| compound | symmetry | system | theory | remark | result |
|---|---|---|---|---|---|
| hydroxylated monoclinic ZrO2 (-111) facet with 4.5 μ-OH groups per nm² | - | Br atom (bonded to H, and to Zr of the surface) of intact adsorbed HBr, θ = 0.75 nm⁻² | r2SCAN on r2SCAN+rVV10 geometries | at best metastable, as a reacted form is lower | initial-state Bader charge of Br (no core hole) -0.13 e; Bader charge on Br in the core-hole state, including the charge of the hole 0.41 e; Bader electrons gained by the adsorbate upon core-hole creation (overestimates the charge transfer) 0.14 |
| (0001)-oriented AlN with three-quarters of a monolayer of fluorine atoms, referenced to the topmost aluminum layer | - | Br atom (bonded to H, and to Al of the surface; donating an H bond to F) of intact adsorbed HBr, θ = 1.00 nm⁻² | r2SCAN on r2SCAN+rVV10 geometries | the slab has an unscreened polarization field; at best metastable, as a reacted form is lower; a bond of the surface opens | initial-state Bader charge of Br (no core hole) -0.34 e; Bader charge on Br in the core-hole state, including the charge of the hole 0.25 e; Bader electrons gained by the adsorbate upon core-hole creation (overestimates the charge transfer) 0.22 |
| additional Br atom in a-Ta36Si14N50 | - | in one cell, at the highest saddle of the easiest endless path, with nearby atoms Si 2.30, Ta 2.48, N 2.53, Ta 2.60, N 2.63, Ta 2.70, Ta 3.01 Å away | DFT (r2SCAN) | a learned potential made the glass | Br Bader charge -0.82 e; approximate partial volume of Br 14.3 Å^3; maximum host-atom displacement d_max (found for nitrogen) 0.80 Å |
| orthorhombic molybdenum mononitride (MoN) | No. 62 | bromine trapped by the molybdenum vacancy, Br coordinated by 5 Mo and 6 N, host N displaced from the lattice sites | DFT (r2SCAN) | - | Bader charge on Br -0.44 e; Bader atomic volume of bromine 16.7 Å^3 |
| additional Br atom in a-W2N | - | in one cell, at the most stable site, with nearby atoms W 2.55, W 2.68, W 2.73, N 2.89, W 2.93, W 2.95, W 3.21 Å away | DFT (r2SCAN) | a most stable site has a host atom moved to another place, and a lower one may have been missed; a learned potential made the glass | Br Bader charge -0.55 e; approximate partial volume of Br 20.4 Å^3; maximum host-atom displacement d_max (found for nitrogen) 2.69 Å |
| additional Br atom in a-Ta2N | - | in one cell, at the most stable site, with nearby atoms Ta 2.50, Ta 2.74, Ta 2.75, N 2.87, N 2.87, Ta 2.90, Ta 2.91, Ta 2.92 Å away | DFT (r2SCAN) | a most stable site has a host atom moved to another place, and a lower one may have been missed; a learned potential made the glass | Br Bader charge -0.69 e; approximate partial volume of Br 21.2 Å^3; maximum host-atom displacement d_max (found for nitrogen) 2.83 Å |
| GaN(10-10) surface with every topmost Ga capped by one NH2 and every topmost N by one H | - | Br atom (no bond to the surface; accepting 5 H bonds from N) of reacted HBr (split into Br (with no bond to the surface) and H (on N)), θ = 1.01 nm⁻² | r2SCAN on r2SCAN+rVV10 geometries | other products may be lower | initial-state Bader charge of Br (no core hole) -0.76 e; Bader charge on Br in the core-hole state, including the charge of the hole 0.04 e; Bader electrons gained by the adsorbate upon core-hole creation (overestimates the charge transfer) 0.21 |
| hydroxylated anatase TiO2(001) at a terminal OH coverage of 4.7 nm⁻² | - | Br atom (no bond to the surface; accepting 2 H bonds from O) of reacted HBr (split into Br (with no bond to the surface) and H (on O)), θ = 0.78 nm⁻² | r2SCAN on r2SCAN+rVV10 geometries | the real surface's full reconstruction is left out; other products may be lower | initial-state Bader charge of Br (no core hole) -0.61 e; Bader charge on Br in the core-hole state, including the charge of the hole 0.13 e; Bader electrons gained by the adsorbate upon core-hole creation (overestimates the charge transfer) 0.26 |